Computed values

## LuVO3 in Pnma
r²SCAN+U results
E(lowest collinear) − E(spin spiral): 0.0 meV per magnetic atom
spin-spiral rotation angle per unit length: 0 ° per nm
angular deviation δθ from collinearity for the nearest twisted spin pair in the magnetic spiral: 0.00 deg
share of the cost of twisting the spins removed by exchange frustration: 5 %

## V₅Ru₂Pt₃ in P2/m
r²SCAN results
crystal density: 12.38 g/cm³
energy relative to competing phases: 41 meV/atom
cohesive energy of the solid: 5.80 eV per atom
DOS at the Fermi level: 0.55 per eV per atom

## CoPtIn in Cmcm
r²SCAN results
crystal density: 12.24 g/cm³
energy relative to competing phases: 186 meV/atom
cohesive energy of the solid: 4.50 eV per atom
DOS at the Fermi level: 0.48 per eV per atom

## Na₂BaSiO₄ in I4̄2m
diffusion Monte Carlo on cohesion (with LDA's fixed nodes, against r²SCAN) results
cohesive energy correction ΔE_coh from diffusion quantum Monte Carlo: 0.00 eV per atom

## Ti2FeNi in Fm-3m, no spin
r²SCAN results
modulus of rigidity (G): 56.7 GPa
Young's modulus: 155 GPa

## ZnMnO₂ in I4̄2d
r²SCAN+U results
crystal density: 5.05 g/cm³
energy relative to competing phases: 15 meV/atom

## FeAl₂Si in P6₃/mmc, spin polarisation off
r²SCAN results
theoretical energy band gap: 0.00 eV

## Sc₂SeS₂ in C2/m
r²SCAN results
average volume per atom: 22.3 Å³ per atom

## Tc₇SiO₂₄ in Pm3̄m
r²SCAN results
average volume per atom: 12.7 Å³ per atom

## La₂Ru₃Ge in R3̄m, (011̄2) face
GGA-PBEsol results
work function φ: 3.49 eV

## BiScIrO₆ in Pna2₁
r²SCAN+rVV10 results
ΔE_f: -1.79 eV per atom

## Cr₄B in P4̄m2, spin polarisation off
r²SCAN results
crystal density: 7.20 g/cm³
cohesive energy of the solid: 4.03 eV per atom
DOS at the Fermi level: 0.552 per eV per atom
measured: Cr4B (D1f, orthorhombic, Fddd): density 6.24 g/cm³ (calculated from the unit cell)